1. Gd3Rh4As4 in Pmmm: r²SCAN volume 19 Å³ per atom
2. CdKP in P4/nmm: r²SCAN net magnetic moment 0.0 μB per atom
3. Ni2CeB2C in I4/mmm: r²SCAN volume 11 Å³ per atom
4. Rh3Lu2Ge5 in C2/c, spin-paired calculation: r²SCAN volume 17 Å³ per atom
5. GaP, doped with 10^19.6 cm⁻³ Be, grown at 1000 °C with anion share 0.69: HSE (33% exact exchange) defect energies in mass action log10 of the holes per cm³ 19.51, log10 of the compensating charge per cm³ 18.55, supersaturation 0.288 eV
6. Si: silicon with 1 C and 4 O added, structure 88f751: r²SCAN energy from the start -4.42 eV
7. SnS doped to 10^18.1 cm⁻³ with lithium, grown at 700 °C in 10^−4 bar of hydrogen with the anion chemical potential a fraction 1 of the way from the anion-poor to the anion-rich limit, and subsequently annealed at 350 °C: VASP (PBEsol with hybrid band edges) (remark: hydrogen from H2 or its compound with the anion, whichever gives it the lower chemical potential) log10 of the holes per cm³ 19.87, log10 of the compensating charge per cm³ 14.7
8. WRa2O5 in Pnma: r²SCAN formation energy -2.9 eV per atom
9. Al4Co2CaSi3(0001) in P-3m1, spin-paired calculation: r²SCAN work function 2.1 eV
10. Al4Pa in Cmmm: r²SCAN formation energy -0.1 eV per atom
11. BiScEu in I4/mmm: r2SCAN+rVV10 net magnetic moment 2.7 μB per atom
12. InMg2AgTe4 in I-4: HSE06 calculated band gap 1.9 eV